First-principles data

formula; space group; system; theory; result
orthorhombic Ba₂Zn₄In₃Sn; C222, #21; Co_{Zn} (site 2 of 3), 1/12 substitution; PBEsol; "average DOS within approximately ±0.4 eV of the Fermi level 0.493 states/eV per atom; spin polarisation in the vicinity of the Fermi level -6.84 %; largest on-site spin moment 1.225 μ_B"
trigonal AlB₃P₂As₂; P3m1, #156; Va_{As}[0] (3-fold site), 32-atom simulation cell; r2SCAN+D4; average DOS within approximately ±0.4 eV of the Fermi level 0.064 states/eV per atom